Simulation summary

| crystal | case | method | lowest unoccupied level of the slab (after the step, with any gaseous product gone, relative to vacuum) [eV] |
|---|---|---|---|
| (101)-oriented alpha-cristobalite SiO2 with a silanol number of 4.9 OH/nm2 (all single silanols) | reaction O-WF5* + MeOH → O-WF4(OMe)* + HF (co-reactant's ligand exchange; following O-H* + WF6 → O-WF5* + HF; the grafted W is bonded to one O of the surface), computational cell spanning 1.63 nm^2 | HSE06-D3(BJ)//r2SCAN+rVV10 | -4.00 |